Computed values

gaseous W(CO)4(thf)⁺ (doublet, cation of: tetracarbonyl(tetrahydrofuran)tungsten) was studied in ωB97X-D3(BJ), where its shortest W-C distance (center to ligand) equals 2.016 Å, its longest W-C distance (center to ligand) equals 2.070 Å, its W-O distance (center to ligand) equals 2.117 Å, its smallest C-W-C angle equals 87 degrees, its largest C-W-C angle equals 178 degrees and its smallest C-W-O angle equals 91 degrees.